When a surface Si atom (bonded to 3 O, and to Cl of the adsorbate; 1.2 Å below the adsorbate-free surface's top heavy atom) beside reacted AlCl3 (split into AlCl2 (on O) and Cl (on Si)) on dehydrated a-SiO2 (strained, exposed Si sites, 1.4 free OH nm⁻²) (coverage 0.69 × 10¹⁴ cm⁻²) is calculated with PBEsol ΔSCF on r2SCAN+rVV10 geometries (remark: its lab check passed, but had no case like this; one small patch, and a learned potential made the glass; the surface is metastable, as it has a lower form; other products may be lower), the Si 2p3/2 XPS peak position on a binding-energy scale zeroed at the adsorbate-free surface's vacuum level and calibrated with one measured line is 108.82 eV and the ΔBE(Si 2p3/2) vs. the substrate peak is 0.25 eV. We ran HSE06 ΔSCF on r2SCAN+rVV10 geometries on a surface Si atom (bonded to 3 Si, and to Hf of the adsorbate; 0.1 Å above the adsorbate-free surface's top heavy atom) beside the adsorbed product of the step Si-H* + HfCl4 → Si-HfCl3* + HCl on Si(111):H with a single H on every topmost Si atom (coverage 0.87 × 10¹⁴ cm⁻²) (remark: its lab check passed, but had no case like this; the product may have lower forms) and found that its Si 2p3/2 XPS peak position on a binding-energy scale zeroed at the adsorbate-free surface's vacuum level and calibrated with one measured line is 103.86 eV and its ΔBE(Si 2p3/2) vs. the substrate peak is -0.21 eV. When a surface Si atom (bonded to 3 N, and to Cl of the adsorbate; 0.2 Å below the adsorbate-free surface's top heavy atom) beside the adsorbed product of the step HfCl3* → HfCl2* + Cl* (earlier: HfCl4 dissociates at its bond to Cl) on bare β-Si3N4(0001) (coverage 0.67 per nm²) is calculated with HSE06 ΔSCF on r2SCAN+rVV10 geometries (remark: its lab check passed, but had no case like this; the surface is metastable, as it has a lower form; the product may have lower forms), the Si 2p3/2 XPS peak position on a binding-energy scale zeroed at the adsorbate-free surface's vacuum level and calibrated with one measured line is 106.23 eV and the ΔBE(Si 2p3/2) vs. the substrate peak is -0.58 eV. We ran PBEsol ΔSCF on r2SCAN+rVV10 geometries on a surface Si atom (bonded to 4 Ni and Si, and to N of the adsorbate; level with the adsorbate-free surface's top heavy atom) beside intact adsorbed HNEtMe on NiSi(010) (clean surface, Pnma indexing, b = shortest axis) (coverage 0.89 × 10¹⁴ cm⁻²) (remark: its lab check passed, but had no case like this; the thin slab distorts; the surface is metastable, as it has a lower form) and found that its Fermi-referenced Si 2p3/2 XPS binding energy calibrated to a single measured peak is 99.97 eV and its ΔBE(Si 2p3/2) vs. the substrate peak is 0.21 eV. When a Si atom (in C3H9Si; bonded to 3 C, and to Pd of the surface) of the adsorbed product of the step SiMe3(NMe2) → SiMe3* + NMe2* on bare Pd(111) surface (coverage 0.95 × 10¹⁴ cm⁻²) is calculated with r2SCAN ΔSCF on r2SCAN+rVV10 geometries (remark: its lab check passed, but had no case like this; the product may have lower forms), the Fermi-referenced Si 2p3/2 XPS binding energy calibrated to a single measured peak is 99.25 eV. We ran PBEsol ΔSCF on r2SCAN+rVV10 geometries on a Si atom (in C6H16NSi; bonded to 2 H and N, and to O of the surface) of reacted SiH3(NiPr2) (split into C6H16NSi (on Al and O) and H (on Al)) on clean α-Al2O3(0001) (coverage 0.73 × 10¹⁴ cm⁻²) (remark: its lab check passed, but had no case like this; other products may be lower) and found that its Si 2p3/2 XPS peak position on a binding-energy scale zeroed at the adsorbate-free surface's vacuum level and calibrated with one measured line is 106.95 eV. When a Si atom (bonded to 2 H and Si, and to O of the surface) of intact adsorbed Si2H6 on hydroxylated monoclinic HfO2(-111), with 2.3 terminal OH and 2.3 bridging OH per nm² (coverage 0.76 per nm²) is calculated with PBEsol ΔSCF on r2SCAN+rVV10 geometries (remark: its lab check passed, but had no case like this), the Si 2p3/2 XPS peak position on a binding-energy scale zeroed at the adsorbate-free surface's vacuum level and calibrated with one measured line is 105.67 eV. We ran PBEsol ΔSCF on r2SCAN+rVV10 geometries on a surface Si atom (bonded to H, Si and 4 Ti; level with the adsorbate-free surface's top heavy atom) beside reacted AsH3 (split into AsH2 (on Si and Ti) and H (on Si and Ti)) on clean C54-TiSi2(001) slab (coverage 0.64 × 10¹⁴ cm⁻²) (remark: its lab check passed, but had no case like this; the thin slab distorts; the surface is metastable, as it has a lower form; other products may be lower) and found that its Fermi-referenced Si 2p3/2 XPS binding energy calibrated to a single measured peak is 99.60 eV and its ΔBE(Si 2p3/2) vs. the substrate peak is 0.44 eV. We ran RPBE ΔSCF on r2SCAN+rVV10 geometries on a Si atom (bonded to 3 Cl and Si) of intact adsorbed Si2Cl6 on Ru(0001), with a quarter layer of O in hcp hollows (2×2) (coverage 0.99 per nm²) (remark: its lab check passed, but had no case like this; at best metastable, as a reacted form is lower) and found that its Fermi-referenced Si 2p3/2 XPS binding energy calibrated to a single measured peak is 101.52 eV. We ran PBEsol ΔSCF on r2SCAN+rVV10 geometries on a Si atom (bonded to H and 3 Cl, and to Ir of the surface) of intact adsorbed SiHCl3 on bare Ir(111) surface (coverage 0.98 × 10¹⁴ cm⁻²) (remark: its lab check passed, but had no case like this; partly dissociated, with a bond stretched by over 18%; at best metastable, as a reacted form is lower) and found that its Fermi-referenced Si 2p3/2 XPS binding energy calibrated to a single measured peak is 100.93 eV. When a Si atom (in C3H9Si; bonded to 3 C, and to O of the surface) of reacted SiMe3Cl (split into C3H9Si (on O) and Cl (on Zr)) on bare monoclinic ZrO2(-111) (coverage 0.75 per nm²) is calculated with PBEsol ΔSCF on r2SCAN+rVV10 geometries (remark: its lab check passed, but had no case like this; other products may be lower), the Si 2p3/2 XPS peak position on a binding-energy scale zeroed at the adsorbate-free surface's vacuum level and calibrated with one measured line is 105.82 eV. When a Si atom (bonded to 4 C) of intact adsorbed SiMe4 on bare RuAl(110) surface (coverage 1.00 × 10¹⁴ cm⁻²) is calculated with r2SCAN ΔSCF on r2SCAN+rVV10 geometries (remark: its lab check passed, but had no case like this; the hole is probably overscreened in this small cell), the Fermi-referenced Si 2p3/2 XPS binding energy calibrated to a single measured peak is 100.32 eV. When a surface Si atom (bonded to 3 Co and 2 Si, and to Ta of the adsorbate; 0.1 Å above the adsorbate-free surface's top heavy atom) beside reacted Ta(NMe2)5 (split into C8H24N4Ta (on Co and Si) and C2H6N (on Si)) on uncovered (111) face of CoSi2 with a terminal silicon–cobalt–silicon trilayer (coverage 0.91 × 10¹⁴ cm⁻²) is calculated with r2SCAN ΔSCF on r2SCAN+rVV10 geometries (remark: its lab check passed, but had no case like this; other products may be lower), the Fermi-referenced Si 2p3/2 XPS binding energy calibrated to a single measured peak is 98.71 eV, the ΔBE(Si 2p3/2) vs. the substrate peak is -0.67 eV, the initial-state Si 2p3/2 chemical shift referenced to the substrate signal is -0.44 eV and the core-hole screening contribution to the Si 2p3/2 BE shift relative to the substrate signal is -0.23 eV. We ran r2SCAN ΔSCF on r2SCAN+rVV10 geometries on a surface Si atom (bonded to 3 Ge, and to C of the adsorbate; level with the adsorbate-free surface's top heavy atom) beside reacted CH2 (turned into CH3 (with H from the slab, on Si)) on Si0.5Ge0.5(100)-2×1 with 1 ML of H (one on every dimer atom) (coverage 0.82 × 10¹⁴ cm⁻²) (remark: one random arrangement of the alloy; other products may be lower) and found that its Si 2p3/2 XPS peak position on a binding-energy scale zeroed at the adsorbate-free surface's vacuum level and calibrated with one measured line is 104.20 eV, its ΔBE(Si 2p3/2) vs. the substrate peak is 0.25 eV, its initial-state Si 2p3/2 chemical shift referenced to the substrate signal is 0.05 eV and its core-hole screening contribution to the Si 2p3/2 BE shift relative to the substrate signal is 0.20 eV. We ran r2SCAN ΔSCF on r2SCAN+rVV10 geometries on a Si atom (bonded to 4 Cl, and to O of the surface) of intact adsorbed SiCl4 on bare a-InGaZnO4 (coverage 0.86 × 10¹⁴ cm⁻²) (remark: its lab check passed, but had no case like this; one small patch, and a learned potential made the glass; at best metastable, as a reacted form is lower) and found that its Si 2p3/2 XPS peak position on a binding-energy scale zeroed at the adsorbate-free surface's vacuum level and calibrated with one measured line is 109.31 eV.